Calculated properties

| crystal | system | method | remark | electron affinity from the bulk CBM, averaged over both surfaces [eV] |
|---|---|---|---|---|
| unsupported 4-cation-layer ZrO₂ (010) slab cleaved from the antipolar Pbca phase | Miller indices referred to a 10.1 × 5.3 × 5.1 Å cell, clean surface | one-shot HSE06 on r2SCAN+rVV10 orbitals and geometries | not checked against measurements; the k-mesh can miss a band edge | 4.05 |